When BaMg4Pb2Si (P4/mmm, no. 123) is calculated with PET-MAD-S 1.6 (machine-learned potential), the arithmetic mean of the Voigt and Reuss shear moduli is 29.94 GPa, the E_Hill is 71.98 GPa, the c11 is 86.02 GPa, the c12 is 17.95 GPa, the c13 is 20.75 GPa and the c33 is 72.30 GPa. When HfIrCuSn (I-4m2, no. 119) is calculated with PET-OMAD-S (machine-learned potential) (remark: doubtful: the cell is unstable against strain in DFT), the arithmetic mean of the Voigt and Reuss shear moduli is 21.90 GPa, the E_Hill is 62.96 GPa, the c11 is 220.7 GPa, the c12 is 116.5 GPa, the c13 is 165.6 GPa and the c33 is 172.8 GPa.